Simulation summary

PBEsol on rescaled r²SCAN geometries gives cleavage through a sheet of Mo on Cu sites in the (111) plane of Cu (space group Fm-3m) (4.52 Mo per nm² or 1 per 4 primitive cells of the plane, neutral cell, cut between atomic planes 2.06 Å apart) (remark: the same calculation in r2SCAN missed its lab check; may be of another magnetic state) a change in relaxed work of separation per Mo atom (bulk-to-surface segregation energy, negative if embrittling) of 0.26 eV and a relative shift of the relaxed separation work from the pure-crystal value of 5.7 %.
r²SCAN ΔSCF predicts that an In atom (with a share of the trapped electrons; neighbours O at 2.12, 2.17, 2.26 and 2.37 Å; nearest metal In at 2.77 Å; 2.68 Å from the defect) at interstitial H (charge -1; as a hydroxyl; nearest metals Ga at 2.3 Å, Ga at 2.5 Å, In at 2.7 Å, Ga at 2.9 Å and In at 3.1 Å) in amorphous In-Ga mixed oxide with a molar In-to-Ga ratio of 1:2 (remark: not checked against measurements; a learned potential made the glass; metals trap two of the electrons, and in HSE06 such forms are almost never as stable as charge +1; without the cell's charged background, about 0.2 eV higher per unit of positive charge) has a ΔBE(In 3d) relative to the In mean in the defect-free film of -0.09 eV.
TASK on r²SCAN geometries predicts that GaAs (F-43m) with Te on 1.56% of the As sites (3.4×10²⁰ cm⁻³) (periodic array of neutral dopants, at the undoped r2SCAN lattice, no spin-orbit coupling) (remark: not checked against measurements) has a Fermi energy measured from the bottom of the conduction band for rigid filling of the undoped host bands with as many electrons of 0.539 eV and a density of states at the Fermi energy for a rigid-band model of the pristine host with equal electron density of 2.5e+21 per eV per cm³.
ωB97M-V//r²SCAN+rVV10 predicts that iPrOH adsorbed on α-cristobalite SiO2(101) with 2.4 OSiMe3 and 2.4 OH per nm² (coverage 0.61 × 10¹⁴ cm⁻², molecular state) (remark: not checked against measurements; one of several forms of this termination) has a binding energy to the surface (negative if bound) of -0.86 eV.